DFT results

[DFT (r2SCAN)] Ni3ZnZr2 (space group P6_3/mmc, no. 194): mean Bader charge (Zr) = 1.37 e, mean Bader charge (Ni) = -0.79 e, mean Bader charge (Zn) = -0.39 e
[DFT (r2SCAN)] Pd8As2P (space group C2/m): mean Bader basin volume (Pd) = 15.6 Å³, mean Bader basin volume (As) = 14.2 Å³, mean Bader basin volume (P) = 12.9 Å³
[DFT (r2SCAN)] AgMg2Rh (space group P4/mmm, no. 123): width of hyperbolic range = 0.00 eV, mean interband ε2 from 800 to 2500 nm = 24
[DFT (r2SCAN)] NbSi2Ta2 (space group P4/mbm, no. 127) (remark: metallic, and in good metals electrons carry most of the heat): electronic thermal conductivity by Wiedemann Franz at 300 K = 16 W/(m K), bulk over shear modulus = 1.71, longitudinal sound speed = 5.98 km/s, transverse sound speed = 3.42 km/s, mean sound speed = 3.80 km/s, Debye temperature = 452 K, minimum lattice thermal conductivity = 1.1 W/(m K)
[DFT (r2SCAN)] B6TaTi2 (space group P6/mmm, no. 191): shear modulus = 258 GPa, Young's modulus = 592 GPa, Poisson ratio = 0.15, density = 7.23 g/cm³, hydrostatic bulk modulus = 279 GPa, universal anisotropy index = 0.13
[DFT (r2SCAN)] NiCu2Au (space group Pmmm): states at Fermi level with spin-orbit coupling = 0.39 per eV per atom
[r²SCAN+U] Cs2O14Pu3Se2 (space group P-1, no. 2): volume = 19.3 Å³ per atom
[DFT (r2SCAN)] Al3V5 (space group I4/mmm, no. 139): mean Bader basin volume (V) = 13.6 Å³, mean Bader basin volume (Al) = 14.9 Å³
[DFT (r2SCAN)] Rh5Sb5V4 (space group I-4, no. 82): mean Bader basin volume (V) = 11.3 Å³, mean Bader basin volume (Rh) = 20.9 Å³, mean Bader basin volume (Sb) = 23.9 Å³
[hybrid DFT (HSE06)] Ir2MgO6Pd (space group Cmmm, no. 65): sizes of the largest moments within atomic spheres (Ir) = 0.49 μB
[DFT (r2SCAN)] As2Ni4Sr (space group Cmmm, no. 65): unscreened plasma energy of free electrons = 3.82 eV, least unscreened plasma energy over polarisations = 3.57 eV, lowest plasmon = 15.48 eV, plasmonic quality −ε1/ε2 at 633 nm = 0.32, sunlight absorbed by an opaque piece = 42 %, daylight through a 10 nm film = 34 %
[r²SCAN+rVV10] CeCs2LaS4 (space group P-3m1, no. 164): site moments (Ce) = 1.00 μB
[DFT (r2SCAN)] CuRh2Zr3 (space group P4/mmm, no. 123): electrons per atom (filled shells, Zr 4d) = 3.0, band centre from the Fermi level (filled shells, Zr 4d) = -2.63 eV, electrons per atom (filled shells, Rh 4d) = 8.3, band centre from the Fermi level (filled shells, Rh 4d) = -3.25 eV, electrons per atom (filled shells, Cu 3d) = 9.6, band centre from the Fermi level (filled shells, Cu 3d) = -3.30 eV
[r²SCAN+rVV10] In(NO3)3·5H2O (space group C2/c, no. 15): energy above hull = 0.0 meV/atom, cohesive energy = 3.75 eV/atom, density = 2.50 g/cm³
[r²SCAN+U] spinel Li2MgMn3O8: bulk over shear modulus = 1.69, longitudinal sound speed = 7.69 km/s, transverse sound speed = 4.42 km/s, mean sound speed = 4.91 km/s, Debye temperature = 684 K, minimum lattice thermal conductivity = 2.0 W/(m K)
[DFT (r2SCAN)] F6KRb2Ru (space group C2/m, no. 12): magnetisation = 0.065 T